Relaxed structures from a DFT study of one impact of a neutral 25 eV Ar atom on bare Si(100), with buckled dimers (p(2×2)); on a line that passes 0.80 Å from Si at the top and 1.31 Å from Si 1.4 Å below the top

They can include metastable forms, forms that only their symmetry keeps from distorting, and reference structures, such as a clean host or a free molecule. Many lattices were held, and may come from another functional. Learned potentials proposed many of the starting structures, and made any amorphous part.

A slab after an impact (32 H and 144 Si atoms), relaxed in r2SCAN with the first 64 atoms held:
176
Lattice="10.8715 10.8715 0 -10.8715 10.8715 0 0 0 25.9" pbc="T T F"
H -1.903 3.509 2
H 3.515 3.532 2.007
H -0.791 4.62 2
H 4.622 4.638 2.007
H -4.622 6.233 2.007
H 0.791 6.251 2
H -3.515 7.339 2.007
H 1.903 7.362 2
H -7.338 8.945 2
H 3.533 8.945 2
H -1.92 8.968 2.007
H 8.951 8.968 2.007
H -6.227 10.056 2
H -0.814 10.074 2.007
H 4.644 10.056 2
H 10.057 10.074 2.007
H -10.057 11.669 2.007
H -4.644 11.687 2
H 0.814 11.669 2.007
H 6.227 11.687 2
H -8.951 12.775 2.007
H -3.533 12.798 2
H 1.92 12.775 2.007
H 7.338 12.798 2
H -1.903 14.381 2
H 3.515 14.404 2.007
H -0.791 15.492 2
H 4.621 15.51 2.007
H -4.622 17.105 2.007
H 0.791 17.123 2
H -3.515 18.211 2.007
H 1.903 18.234 2
Si 0 0 2.928
Si -2.718 2.718 2.928
Si 2.718 2.718 2.928
Si -5.436 5.436 2.928
Si 0 5.436 2.928
Si 5.436 5.436 2.928
Si -8.154 8.154 2.928
Si -2.718 8.154 2.928
Si 2.718 8.154 2.928
Si 8.154 8.154 2.928
Si -5.436 10.872 2.928
Si 0 10.872 2.928
Si 5.436 10.872 2.928
Si -2.718 13.589 2.928
Si 2.718 13.589 2.928
Si 0 16.307 2.928
Si -1.359 1.359 4.287
Si -4.077 4.077 4.287
Si 1.359 4.077 4.287
Si -6.795 6.795 4.287
Si -1.359 6.795 4.287
Si 4.077 6.795 4.287
Si -9.513 9.513 4.287
Si -4.077 9.513 4.287
Si 1.359 9.513 4.287
Si 6.795 9.513 4.287
Si -6.795 12.231 4.287
Si -1.359 12.231 4.287
Si 4.077 12.231 4.287
Si -4.077 14.948 4.287
Si 1.359 14.948 4.287
Si -1.359 17.666 4.287
Si -0.002 2.731 5.647
Si -2.746 5.449 5.647
Si 2.708 5.45 5.65
Si -0.012 8.159 5.63
Si 2.739 10.839 5.597
Si -8.15 10.859 5.644
Si -5.443 13.597 5.621
Si 0.005 13.583 5.646
Si 5.439 13.588 5.623
Si -2.728 16.317 5.608
Si 0.022 19.018 5.641
Si 5.448 8.15 5.654
Si -5.443 8.157 5.668
Si -2.718 10.872 5.657
Si 8.16 10.871 5.654
Si 2.722 16.309 5.662
Si 1.374 12.149 6.933
Si -1.37 4.117 6.986
Si 1.333 6.829 6.999
Si -6.812 9.505 7.044
Si -1.383 9.474 7.012
Si 4.07 9.514 6.989
Si -9.474 12.25 6.981
Si -4.093 12.256 6.984
Si 6.784 12.254 6.987
Si 4.081 14.917 6.993
Si -6.766 14.971 6.975
Si -1.383 14.979 6.954
Si -4.016 17.68 6.998
Si 1.386 17.691 7.037
Si -1.311 20.387 6.99
Si -4.13 6.763 7.051
Si -2.722 2.753 8.321
Si 2.734 2.771 8.324
Si 0.051 10.797 8.324
Si -10.813 10.883 8.327
Si 5.434 10.876 8.33
Si 2.752 13.463 8.274
Si -2.741 13.641 8.321
Si -5.385 16.317 8.323
Si -0.05 16.342 8.319
Si -0.059 5.509 8.359
Si -2.763 8.121 8.399
Si 2.704 8.173 8.351
Si -5.498 10.955 8.353
Si 5.386 16.244 8.445
Si -2.622 19.017 8.363
Si -8.146 8.159 8.487
Si 1.167 14.702 9.41
Si -1.378 12.177 9.521
Si -1.34 1.376 9.591
Si 1.343 4.144 9.614
Si 4.107 6.803 9.615
Si 6.834 9.515 9.612
Si -4.144 9.57 9.633
Si -4.038 4.065 9.786
Si -1.399 6.829 9.838
Si 1.377 9.492 9.81
Si -9.467 9.605 9.799
Si 4.089 12.191 9.766
Si -6.778 12.361 9.763
Si -4.034 15.009 9.758
Si 3.842 17.405 9.837
Si -1.253 17.72 9.832
Si -0.054 2.796 10.9
Si 2.718 5.48 10.937
Si 5.467 8.167 10.921
Si -2.709 10.89 10.852
Si 8.216 10.865 10.917
Si -0.076 13.467 10.914
Si 2.32 15.85 10.972
Si -8.152 11.061 11.142
Si 5.556 13.482 11.116
Si -2.709 16.402 11.144
Si -2.759 5.458 11.238
Si -0.005 8.169 11.225
Si 2.759 10.841 11.199
Si -5.433 13.725 11.156
Si 0.185 19.076 11.24
Si -5.176 8.772 11.566
Si 4.149 14.964 12.236
Si 4.252 17.376 12.167
Si -3.926 12.298 12.278
Si -1.155 15.089 12.324
Si 1.204 1.484 12.365
Si 9.587 9.647 12.418
Si -1.401 9.695 12.41
Si 1.242 12.197 12.428
Si -1.234 4.102 12.489
Si 4.083 4.295 12.472
Si 1.376 6.688 12.471
Si 6.674 6.834 12.452
Si 4.269 9.506 12.452
Si 6.877 12.039 12.467
Si -4.265 6.787 12.6
Si -7.086 9.768 12.774
Si 1.888 18.253 12.816
Si 0.915 16.096 12.898
Si -1.93 1.982 13.141
Si 2.024 3.5 13.133
Si 3.442 7.471 13.146
Si 7.514 8.871 13.126
Si -1.825 13.003 13.109
Si 2.235 14.199 13.115
Si -3.388 8.784 13.317
Si -4.937 10.484 13.39
Si -0.303 0.403 13.82
Si 0.45 5.035 13.899
Si 5.017 5.93 13.91
Si 5.933 10.405 13.907
Si -0.423 11.318 13.894
Si -8.792 9.189 14.287

A slab after an impact (32 H and 144 Si atoms, net moment 2 μB), relaxed in r2SCAN with the first 64 atoms held:
176
Lattice="10.8715 10.8715 0 -10.8715 10.8715 0 0 0 25.9" pbc="T T F"
H -1.903 3.509 2
H 3.515 3.532 2.007
H -0.791 4.62 2
H 4.622 4.638 2.007
H -4.622 6.233 2.007
H 0.791 6.251 2
H -3.515 7.339 2.007
H 1.903 7.362 2
H -7.338 8.945 2
H 3.533 8.945 2
H -1.92 8.968 2.007
H 8.951 8.968 2.007
H -6.227 10.056 2
H -0.814 10.074 2.007
H 4.644 10.056 2
H 10.057 10.074 2.007
H -10.057 11.669 2.007
H -4.644 11.687 2
H 0.814 11.669 2.007
H 6.227 11.687 2
H -8.951 12.775 2.007
H -3.533 12.798 2
H 1.92 12.775 2.007
H 7.338 12.798 2
H -1.903 14.381 2
H 3.515 14.404 2.007
H -0.791 15.492 2
H 4.621 15.51 2.007
H -4.622 17.105 2.007
H 0.791 17.123 2
H -3.515 18.211 2.007
H 1.903 18.234 2
Si 0 0 2.928
Si -2.718 2.718 2.928
Si 2.718 2.718 2.928
Si -5.436 5.436 2.928
Si 0 5.436 2.928
Si 5.436 5.436 2.928
Si -8.154 8.154 2.928
Si -2.718 8.154 2.928
Si 2.718 8.154 2.928
Si 8.154 8.154 2.928
Si -5.436 10.872 2.928
Si 0 10.872 2.928
Si 5.436 10.872 2.928
Si -2.718 13.589 2.928
Si 2.718 13.589 2.928
Si 0 16.307 2.928
Si -1.359 1.359 4.287
Si -4.077 4.077 4.287
Si 1.359 4.077 4.287
Si -6.795 6.795 4.287
Si -1.359 6.795 4.287
Si 4.077 6.795 4.287
Si -9.513 9.513 4.287
Si -4.077 9.513 4.287
Si 1.359 9.513 4.287
Si 6.795 9.513 4.287
Si -6.795 12.231 4.287
Si -1.359 12.231 4.287
Si 4.077 12.231 4.287
Si -4.077 14.948 4.287
Si 1.359 14.948 4.287
Si -1.359 17.666 4.287
Si -0.003 2.731 5.639
Si -2.749 5.452 5.632
Si 0.014 8.153 5.612
Si -8.148 10.851 5.642
Si 2.713 10.863 5.615
Si 8.143 10.872 5.639
Si -5.431 13.588 5.618
Si 5.423 13.617 5.635
Si -2.72 16.306 5.621
Si 0.021 19.016 5.643
Si 2.723 5.433 5.654
Si -5.439 8.154 5.667
Si 5.436 8.151 5.654
Si -2.707 10.864 5.655
Si 0.003 13.583 5.657
Si 2.721 16.308 5.67
Si -1.377 4.119 6.961
Si -4.102 6.773 7.043
Si 1.358 6.826 6.982
Si -6.815 9.494 7.045
Si -1.311 9.492 6.986
Si 4.043 9.519 6.983
Si -9.5 12.225 6.965
Si 1.377 12.193 6.992
Si 6.757 12.245 6.964
Si -4.082 12.252 6.978
Si -6.781 14.917 6.987
Si -1.385 14.951 6.982
Si 4.105 14.974 7.046
Si -4.056 17.647 6.988
Si 1.377 17.683 7.043
Si -1.358 20.364 6.964
Si -2.764 2.764 8.265
Si -0.02 5.484 8.311
Si -2.644 8.1 8.313
Si -5.448 10.908 8.326
Si 5.387 10.894 8.316
Si 10.863 10.872 8.281
Si -8.131 13.543 8.339
Si 2.773 13.525 8.323
Si -5.408 16.27 8.326
Si -0.036 16.316 8.329
Si -2.68 18.995 8.338
Si 2.688 8.184 8.364
Si 0.034 10.839 8.378
Si -2.741 13.608 8.355
Si -5.471 5.474 8.505
Si 2.704 19.033 8.487
Si -1.394 1.393 9.529
Si -3.961 9.576 9.505
Si 1.311 14.851 9.523
Si 1.354 4.097 9.568
Si 4.088 6.781 9.596
Si 6.772 9.516 9.568
Si -1.356 12.233 9.648
Si 1.29 20.439 9.735
Si -1.333 6.787 9.793
Si 1.361 9.507 9.84
Si -6.79 12.211 9.785
Si 4.081 12.205 9.798
Si -4.081 14.943 9.771
Si 6.822 14.919 9.76
Si -1.353 17.648 9.782
Si -6.823 6.844 9.976
Si -0.076 2.777 10.836
Si 8.088 10.95 10.834
Si 2.706 5.438 10.914
Si 5.429 8.164 10.917
Si -2.714 10.875 10.935
Si -0.005 13.592 10.932
Si -5.184 8.416 11.044
Si -2.635 5.331 11.145
Si -8.23 10.89 11.134
Si 2.451 16.045 11.102
Si -0.046 19.095 11.131
Si -0.023 8.153 11.233
Si 2.711 10.892 11.233
Si 5.537 13.509 11.151
Si -5.469 13.614 11.155
Si -2.752 16.329 11.159
Si 1.223 1.467 12.242
Si 9.38 9.642 12.242
Si -4.095 6.728 12.299
Si 4.162 14.963 12.341
Si 4.069 4.235 12.437
Si 1.359 6.649 12.448
Si 6.626 6.792 12.443
Si -4.182 12.059 12.363
Si -1.209 15.03 12.367
Si 4.4 17.333 12.4
Si -1.203 3.994 12.472
Si 4.218 9.515 12.452
Si -1.42 9.639 12.494
Si 6.872 12.073 12.472
Si 1.231 12.3 12.486
Si -5.378 9.945 12.857
Si 0.898 16.231 12.892
Si -7.757 9.533 13.025
Si 1.291 18.619 13.03
Si 2.008 3.456 13.126
Si 7.393 8.857 13.129
Si -2.037 12.882 13.066
Si 3.416 7.455 13.157
Si -3.427 8.678 13.179
Si 2.192 14.3 13.193
Si 10.502 11.228 13.545
Si 8.794 12.944 13.502
Si 0.444 4.985 13.863
Si 4.973 5.888 13.869
Si 5.876 10.435 13.871
Si -0.487 11.361 13.86
Si 1.231 20.496 14.499
